Simulation summary

Compound & Space group & Theory & Result \\
\hline
Sr$_2$Ca$_3$Mg$_3$ intermetallic & Immm & r2SCAN & formation enthalpy 0.0 eV per atom \\
CsZnNpSe$_3$ (cesium zinc neptunium selenide) & Cmcm & HSE06 & computed band gap E$_g$ 1.7 eV \\
WMo$_2$ intermetallic & Fmmm & r2SCAN & ε$_2$ at 0.5 eV excluding the intraband (Drude) term 25; ε$_2$ at 0.75 eV excluding the intraband (Drude) term 24; ε$_2$ at 1 eV excluding the intraband (Drude) term 22; ε$_2$ at 1.25 eV excluding the intraband (Drude) term 18; ε$_2$ at 1.5 eV excluding the intraband (Drude) term 20; ε$_2$ at 2 eV excluding the intraband (Drude) term 30 \\
C$_{15}$H$_{12}$FN$_3$O & P2$_1$ & r²SCAN+rVV10 & carbon 2p occupation number per atom 2.8; occupied C 2p band center relative to the valence band maximum -4.91 eV; hydrogen 1s occupation number per atom 0.7; occupied H 1s band center relative to the valence band maximum -5.62 eV; oxygen 2p occupation number per atom 4.6; occupied O 2p band center relative to the valence band maximum -3.38 eV \\
ScHf2Zr3 & P-62m & r2SCAN & bare intraband plasma frequency ħω_p 3.19 eV; smallest eigenvalue of the unscreened plasma frequency tensor 2.75 eV; lowest bulk plasmon energy 7.55 eV; solar absorptance of an opaque sample 40 %; light transmittance τ$_v$ of a 10 nm layer 16 %; width of the hyperbolic frequency range 0.00 eV \\
Hf3Rh2Au3 & P-62m & r2SCAN & B$_0$ 166 GPa \\
CaRuAl$_{11}$ intermetallic & C2/m & r2SCAN & colour parameter L* 86; a* value 1; b* value 0.00; CIELAB chroma C* 1 \\
Mg$_2$Ta$_2$VO$_8$ (magnesium tantalum vanadium oxide) & C2/c & r²SCAN+U & C44 79.4 GPa; C55 64.2 GPa; C66 65.4 GPa; C15 15.1 GPa; C25 -1.5 GPa; C35 33.0 GPa \\
La$_3$AuSnS$_7$ (lanthanum gold tin sulfide) & P6$_3$ & r2SCAN & electric field gradient (EFG) V$_{zz}$ at lanthanum nuclei 7.53 ×10²¹ V/m²; La quadrupolar asymmetry parameter η$_Q$ 0.96; magnitude of C$_Q$(La) 37.5 MHz; highest pure quadrupole resonance frequency of lanthanum 7.24 MHz; electric field gradient (EFG) V$_{zz}$ at tin nuclei -4.51 ×10²¹ V/m²; Sn quadrupolar asymmetry parameter η$_Q$ 0.00 \\
Fr$_2$Cu$_2$Cl$_5$ (francium copper chloride) & Imma & r²SCAN+rVV10 & total spin magnetization with SOC 0.72 μB per formula unit \\
La$_2$GaSi$_2$ (lanthanum gallium silicide) & Immm & r2SCAN & plasma frequency ω$_p$ 3.61 eV; RMS Fermi velocity 4.39 ×10⁵ m/s; ρλ 18.5 ×10⁻¹⁶ Ω m²; lowest Drude plasma frequency 2.88 eV; maximum plasma frequency 4.33 eV; resistivity–mean free path product along the best axis 13.5 ×10⁻¹⁶ Ω m² \\
Tl2Ce2NpS6 & C2/m & r²SCAN+rVV10 & magnetic moment at the Ce site 0.95 Bohr magnetons; magnetic moment at the Np site 3.00 Bohr magnetons \\
Cs$_3$Ba(PO$_4$)$_2$ & C2/m & r²SCAN shifted to the HSE06 gap & refractive index along the b axis at 589 nm 1.69; n at 589 nm along the indicatrix axis 21° from the crystallographic c axis 1.77; refractive index for 589 nm light polarised at an angle of 17° to the a-axis 2.02 \\
La$_3$Rh$_2$Cu$_2$Ge$_4$ (lanthanum rhodium copper germanide) & Immm & r2SCAN & density of states at the Fermi level 0.54 per eV per atom \\
Cu$_{11}$As$_3$ (copper arsenide) & Amm2 & r2SCAN & bare intraband plasma frequency ħω_p 3.81 eV; smallest eigenvalue of the unscreened plasma frequency tensor 2.56 eV; lowest bulk plasmon energy 16.58 eV; −ε$_1$/ε$_2$ at 633 nm 0.18; solar absorptance of an opaque sample 37 %; light transmittance τ$_v$ of a 10 nm layer 20 % \\
K$_5$AmO$_6$ (potassium americium oxide) & C2/m & r2SCAN & magnetic moment per atom 0.2 μB per atom \\
C$_8$H$_3$BrO$_4$Zn & P2$_1$/c & r²SCAN+rVV10 & B$_0$ 15 GPa \\
C$_8$H$_4$FNO$_2$ & P2$_1$/c & r²SCAN+rVV10 shifted to the HSE06 gap & refractive index for 589 nm light polarised at an angle of 31° to the a-axis 1.62; refractive index along the b axis at 589 nm 1.93; n at 589 nm along the indicatrix axis 30° from the crystallographic c axis 2.31 \\
Ba$_8$PtAu$_4$ intermetallic & R-3m & r2SCAN & average partial charge on barium by Bader partitioning 0.95 e; average partial charge on platinum by Bader partitioning -1.78 e; average partial charge on gold by Bader partitioning -1.45 e \\
Ag$_2$Co$_2$GeO$_6$ & C2/m & r²SCAN+U & energy above hull (E$_{hull}$) 69 meV/atom; density 6.79 g cm⁻³ \\
Sm$_2$SiO$_4$Te & Pbcm & r2SCAN & effective mass of electrons along the crystallographic c axis 0.55 mₑ; electron m* (∥ b) 0.63 mₑ; effective electron mass in the a direction 7.4 mₑ \\
Ba2RhPtBi4 & Amm2 & r²SCAN+rVV10 & ρλ along the worst axis 56.3 ×10⁻¹⁶ Ω m² \\
CaPdAlSi$_2$ (calcium palladium aluminum silicide) & I-4m2 & r2SCAN & average partial charge on calcium by Bader partitioning 1.37 e; average partial charge on palladium by Bader partitioning -0.98 e; average partial charge on aluminum by Bader partitioning 1.87 e; average partial charge on silicon by Bader partitioning -1.13 e \\
La$_6$CoIrSn$_2$ intermetallic & C2/m & r2SCAN & nearest-neighbour La–Co distance 2.58 Å; nearest-neighbour La–Ir distance 2.77 Å; nearest-neighbour La–Sn distance 3.36 Å \\
MnPtCl6 & C2 & r²SCAN+U+rVV10 & conduction-band effective mass at 7° from [101] 1.0 mₑ; electron m* (∥ b) 4.0 mₑ; conduction-band effective mass at 6° from [10−1] 14 mₑ \\
Sr$_2$InN (strontium indium nitride) & Cmcm & r²SCAN+rVV10 & ε$_1$ at 633 nm 2.9; imaginary part of the dielectric constant at a wavelength of 633 nm 11 \\
CrSnS$_3$ (chromium tin sulfide) & R-3 & r²SCAN+rVV10 & C15 0.9 GPa \\
monoclinic cacodylic acid (C$_2$H$_7$AsO$_2$) & - & r²SCAN+rVV10 & electron effective mass for density of states calculations 0.50 mₑ; effective DOS N$_c$ (T = 300 K) 9e+18 per cm³; E$_{CB2}$ − E$_{CB1}$ 1.15 eV; hole mass 5.0 mₑ; hole DOS effective mass 8.9 mₑ; effective DOS N$_v$ (T = 300 K) 6.7e+20 per cm³ \\
Y$_3$Ni$_8$Ga intermetallic & R3m & r2SCAN & ε$_2$ at 3 eV excluding the intraband (Drude) term 14; ε$_2$ at 5 eV excluding the intraband (Drude) term 8.5 \\
Li3Sm2TmSe6 & C2/m & r²SCAN shifted to the HSE06 gap & refractive index extrapolated to infinite wavelength 2.48; high-frequency relative permittivity 6.15; refractive index n (λ = 589 nm) 2.66; Δn (long-wavelength limit) 0.112; birefringence Δn at 589 nm 0.153; photon energy at which the direct absorption coefficient reaches 1 μm⁻¹ 3.37 eV \\
Ca$_2$Ir$_4$AlGe$_3$ (calcium iridium aluminum germanide) & P-4m2 & r2SCAN & width of the hyperbolic frequency range 0.00 eV; mean imaginary dielectric constant ε₂ due to interband transitions at wavelengths of 800 to 2500 nm 37 \\
La$_3$Mg$_2$Ga intermetallic & Cmmm & r2SCAN & average Bader volume per La atom 29.7 Å³; average Bader volume per Mg atom 27.9 Å³; average Bader volume per Ga atom 33.8 Å³ \\